Within LAK on r2SCAN geometries, an In atom (neighbours O at 2.10, 2.17, 2.17, 2.23, 2.26 and 2.32 Å; nearest metal Zn at 3.03 Å; 4.86 Å from the defect) at an O vacancy (charge +1; the missing O was bonded to 2 In and 1 Zn; nearest metals In at 2.1 Å, In at 2.1 Å, Zn at 2.7 Å, Zn at 3.6 Å and Zn at 3.7 Å) in amorphous InGaZnO₄ with a low mass density of 5.53 g cm⁻³ (remark: a learned potential made the glass; it may ionize in a larger cell; this form is never the stable one in HSE06) is found to have a net s spin on the atom (in its PAW sphere) of 0.007 electrons, a net p spin on the atom (in its PAW sphere) of 0.004 electrons and a net d spin on the atom (in its PAW sphere) of 0.001 electrons.